formula  symmetry  method  cohesive energy [eV/atom]
ScInSe3  F222, orthorhombic  r2SCAN+rVV10  4.28
BaZrSnO5  R-3m, rhombohedral  DFT (r2SCAN)  6.05